Simulation summary

## clean Si(100)-p(2×2) buckled-dimer surface after addition of 6.8 HF per nm², recoil ejection of F from the surface, outermost F atom with 1 F-Si bond to the surface, 8.629 eV recoil along the outward surface normal, 1.18 nm² cell, 0 K, single trajectory
r2SCAN molecular dynamics results
ΔPE at 75.25 fs: 7.16 eV